Simulation summary

Compound, Symmetry, Functional, Remark, Result, experiment
Bi3ScSe3Te3, "R3m, rhombohedral", rVV10, -, ΔH_f -0.53 eV per atom, -
ordered Mg0.75Zn0.25Se, "Amm2, orthorhombic", optPBE-vdW, -, cell volume per atom 27.3 Å³/atom, -
BaAs2P, "C2/m, monoclinic", r2SCAN, -, cell volume per atom 27.2 Å³/atom, -
AlB3P2As2, "P3m1, trigonal", HSE06, -, ΔH_f -0.14 eV per atom, -
Mg3InAlS6, "R3m, rhombohedral", r²SCAN+D3(BJ), without LO-TO splitting, highest Γ-point phonon frequency 447 cm^-1, -
AlAs, "P42/mnm, tetragonal", r2SCAN, -, lattice parameter a 6.891 Å; c 4.034 Å; crystal density 3.534 g/cm^3; ⟨d_NN⟩ 2.441 Å; minimum first-shell distance around As 2.441 Å; maximum first-shell As–neighbour separation r_max 2.476 Å, AlAs (phase not stated): density 3760 kg/m³ (4 K)
Sn2OFBr, "Cmme, orthorhombic", PBEsol, -, harmonic mean of the directional hole effective masses 1.336 m0; Voigt–Reuss–Hill shear modulus 17.60 GPa; Young's modulus E in the Hill approximation 46.52 GPa; isotropic Poisson ratio (VRH) 0.321; longitudinal wave velocity of the polycrystalline aggregate 3.356 km/s, -
Ga3NP2, "Imm2, orthorhombic", PBEsol, -, calculated energy band gap 0.28 eV, -